Simulation summary

At the r2SCAN meta-GGA level, orthorhombic Co₅La₂Si₄ (Fmmm) shows a Drude plasma frequency of 3.34 eV, an rms Fermi velocity ⟨v_F²⟩^(1/2) of 3.68 ×10⁵ m/s, a ρ·λ of 17.9 ×10⁻¹⁶ Ω m², a ħω_p,min of 3.06 eV, a largest principal plasma frequency of 3.55 eV and a ρλ along the most favorable axis of 15.9 ×10⁻¹⁶ Ω m².